{"formula": "Bi4SeS5", "case": "sheet", "xc": "PBEsol0", "remark": "doubtful", "electron affinity χ [eV]": 4.97}
{"formula": "BiCl3", "case": "sheet, +1.2% biaxial strain in its plane", "xc": "PBEsol+D3", "electron affinity χ [eV]": 4.32}
{"formula": "BiSb3Se2Te4", "case": "sheet, uniaxial strain εyy = -0.8%, y in-plane and ⊥ shortest lattice vector", "xc": "r2SCAN+rVV10", "electron affinity χ [eV]": 4.20}
{"formula": "CdCoBr4 (cadmium cobalt bromide)", "case": "sheet, under an in-plane biaxial strain of +2%", "xc": "DFT (PBEsol)", "electron affinity χ [eV]": 5.86}
{"formula": "WS2 (tungsten sulfide)", "case": "sheet, uniaxial strain εyy = +2%, y in-plane and ⊥ shortest lattice vector", "xc": "PW91", "electron affinity χ [eV]": 4.10}
{"formula": "ordered In0.5Ga0.5S0.5Se0.5", "case": "sheet, uniaxial strain εyy = +2.4%, y in-plane and ⊥ shortest lattice vector", "xc": "DFT (r2SCAN)", "electron affinity χ [eV]": 4.66}
{"formula": "GaTe (gallium telluride)", "case": "sheet, uniaxial strain εyy = +2%, y in-plane and ⊥ shortest lattice vector", "xc": "PBEsol+D3", "electron affinity χ [eV]": 3.55}
{"formula": "MoSTe", "case": "sheet, under an in-plane biaxial strain of +2%", "xc": "DFT (PBEsol)", "remark": "doubtful", "electron affinity χ [eV]": 3.62}
{"formula": "HfSSe", "case": "sheet", "xc": "HSEsol", "remark": "doubtful", "electron affinity χ [eV]": 4.84}
{"formula": "HfZrO4", "case": "sheet, -1% uniaxial strain in its plane, at right angles to a shortest lattice vector", "xc": "DFT (PBEsol)", "electron affinity χ [eV]": 3.38}
{"formula": "BiSc3Se2Te4", "case": "sheet", "xc": "DFT (LDA)", "remark": "doubtful", "electron affinity χ [eV]": 5.26}
{"formula": "BePTe3", "case": "sheet", "xc": "revPBE", "electron affinity χ [eV]": 4.48}